Computed values

- low-density non-crystalline InGaZnO4 (mass density 5.24 g/cm³), Zn atom (bonded to 4 O; 3.67 Å from the defect) at interstitial H (charge -1; as a hydroxyl; nearest metals Zn at 2.4 Å, Zn at 2.5 Å, Zn at 2.6 Å, In at 3.1 Å and Ga at 3.3 Å): HSE06 on r²SCAN geometries (remark: such values missed their lab check; a learned potential made the glass; metals trap two of the electrons, and in HSE06 such forms are almost never as stable as charge +1; includes a lasting rearrangement of the glass) quadrupole coupling C_Q of ⁶⁷Zn -27.8 MHz
- an isolated pair of neutral Sb and Xe atoms, lowest electronic state found, relative to the separate atoms: scalar-relativistic MP2 (remark: not checked against measurements) interaction energy (3.75 Å apart) 0.044 eV, interaction energy (4 Å apart) 0.000 eV